Simulation summary

Compound & Case & Method & Remark & Result \\
\hline
pair of neutral Kr and Pd atoms in vacuum & lowest electronic state found, head-on collision, by centre-of-mass energy & scalar-relativistic MP2 & not checked against measurements & closest-approach distance at 1 eV 2.007 Å; closest-approach distance at 3 eV 1.852 Å; closest-approach distance at 10 eV 1.632 Å; closest-approach distance at 30 eV 1.399 Å; closest-approach distance at 100 eV 1.133 Å; closest-approach distance at 300 eV 0.904 Å \\
extra O atom at an interstitial site in a stack of amorphous Al$_2$O$_3$ between TaN(001) electrodes & 1.8 Å from the electrode's outer plane at interface 2, 8.0×10¹³ per cm² & LAK & one site in one model; not checked against measurements & defect formation energy, E$_F$ set by the metal electrode, μ from the total energy of the O$_2$ molecule -5.51 eV \\
hydrogen interstitial near the heterointerface of an amorphous Al$_2$O$_3$ film on amorphous InGaZn$_4$O$_7$ & 3.9 Å into the amorphous InGaZn4O7 from interface 2, bonded to 1 O at charge +1, bonded to 1 In + 1 Zn at charge -1, Fermi level at the VBM of amorphous InGaZn4O7, against H2 molecules & HSE06 & one site in one model; its depth differs with its charge; not checked against measurements & ΔH$_f$ (q = -1) 3.54 eV \\
slab model of the orthorhombic Pca21 HfO$_2$ (011) surface (free-standing, 8 cation layers) & polar axis c, 1×2 cell, with 3 × (OH⁻ added on the positive face and H⁺ added on the negative face) per 74 Å² cell & r2SCAN+rVV10 & not checked against measurements; includes the effect of the field from its faces' net charge; it may have no barrier to the lower form; only metastable & half the slab's total excess 2D stress along the 5.22 Å lattice vector (tensile positive) -0.33 N/m; surface excess stress per side of the slab, at right angles to the 5.22 Å cell axis (negative if compressive) 4.18 N/m; magnitude of the excess shear stress per face along the 5.22 Å cell edge 0.07 N/m \\